compound & system & method & remark & result \\
\hline
gallium(III) nitride & defect pair of gallium-site aluminum and the nitrogen self-interstitial, charge +2, C1 symmetry, local vibrational mode: the 4th highest of 8, in a phonon gap & r²SCAN & its lab check passed, but had no case like this & ν$_{harm}$(¹⁵N) − ν$_{harm}$(¹⁴N) for isotopic substitution of the defect N -1.6 cm-1; change in harmonic vibrational wavenumber on ¹⁵N labelling of a neighbouring ¹⁴N atom -5.2 cm-1 \\
4H-silicon carbide & defect pair of silicon-site boron and oxygen in an interstitial position, 4H polytype, charge -1, Cs symmetry, local vibrational mode: the 4th highest of 5, in a phonon gap & r²SCAN & its lab check passed, but had no case like this & harmonic vibrational frequency shift on substituting ¹⁰B for the defect's ¹¹B 8.1 cm-1 \\